Calculated properties

HSE06 hybrid DFT predicts that a substitutional carbon atom next to an interstitial nitrogen atom (C_Si–N_i) in Si (charge 0, spin 1/2, about C1 symmetry, nucleus: Si with 4 Si at 2.36 to 2.44 Å, 5.74 Å from the atom with the most spin) (remark: the isotropic part lacks core polarization) has a smallest-magnitude principal value of the ²⁹Si hyperfine tensor of -60.2 MHz, a ²⁹Si principal hyperfine coupling constant (intermediate in magnitude) of -60.8 MHz and a ²⁹Si A-tensor eigenvalue of greatest magnitude of -75.4 MHz.